Calculated properties

r2SCAN+U gives LuNi₇O₈ (I4/mmm, tetragonal) a formation energy of -1.5 eV/atom.

r2SCAN meta-GGA predicts that ScTiFeCo₃GaAl (R3m, rhombohedral) has a volume of 13 Å³/atom.

r2SCAN meta-GGA predicts that the TmFe₂Te₄(101̄2) surface (P3̄m1, trigonal) has a surface energy of 0.2 J/m2.

r2SCAN meta-GGA gives MoSe (C2/m, monoclinic) a formation energy of -0.5 eV/atom. In experiments on Mo6Se6 (phase not stated), the formation enthalpy is -478.4 kJ/mol (298 K, fluorine combustion calorimetry).